Calculated properties

| Compound | Symmetry | System | Method | Remark | Result |
|---|---|---|---|---|---|
| Ir7In | Fm-3m, #225 | - | PET-OMAD-S (machine-learned potential) | - | volume 14.6 Å³ per atom |
| Sr2Ca2Bi2Se | I4/mmm, #139 | - | r²SCAN+rVV10 | - | onset of strong absorption (10 per μm) 1.623 eV; reflectance at 589 nm 37.01 %; refractive index at 589 nm 3.780; extinction coefficient at 589 nm 1.074; refractive index at 193 nm 0.941; extinction coefficient at 193 nm 1.497 |
| Hf4N2AsS | P-6m2, #187 | - | r²SCAN | - | volume 14.7 Å³ per atom |
| YFeGa5 | P4/mmm, #123 | - | GGA-PBEsol | - | density of states within about 0.2 eV of the Fermi level 0.434 states/eV per atom |
| Ir8Ni | I4/mmm, #139 | - | GGA-PBEsol | - | reflectance at 589 nm 76.76 %; refractive index at 589 nm 2.824; refractive index at 193 nm 0.940 |
| NaRuFeP2 | C2, #5 | - | PET-OMat-S (machine-learned potential) | - | bulk modulus 96 GPa |
| MoVTe4 | P-3m1, #164 | (0001)-plane biaxial strain: -2% | r²SCAN+rVV10 | - | calculated band gap 0.20 eV |
| Hf3Te2 | I4/mmm | - | DFT-LDA | - | density of states within about 0.2 eV of the Fermi level 0.483 states/eV per atom |
| HfSiC2 | Pmc21, #26 | - | MS1 | doubtful: it includes the strain energy of another functional's geometry | formation energy -0.14 eV per atom |
| Zr3NbSi2 | Cmcm, #63 | - | GGA-PBEsol | - | density of states within about 0.4 eV of the Fermi level 0.491 states/eV per atom |
| CoPtCuAl5 | P4mm, #99 | - | PBEsol+DMFT | - | calculated band gap 0.00 eV |
| NaCaLuH6 | P-6, #174 | - | PET-OMat-S+D3(BJ) (machine-learned potential) | - | formation energy -0.60 eV per atom |
| GaAl3N2P2 | P3m1, #156 | (11-20)-plane biaxial strain: +1.5% | r²SCAN | - | volume 15.6 Å³ per atom |
| NiCr2SnO6 | R3, #146 | (11-20)-plane biaxial strain: +0.75% | GGA-PBEsol | - | largest spin moment on one atom 2.800 μB; energy relative to the unstrained cell 0.985 meV/atom; mean in-plane stress, positive in tension 2.308 GPa |
| Sc4Ir3Pd | Cmmm, #65 | - | AM05 | doubtful: it includes the strain energy of another functional's geometry | formation energy -0.94 eV per atom |
| Ni5GaP | P4/mmm, #123 | - | HSE12 | - | calculated band gap 0.00 eV |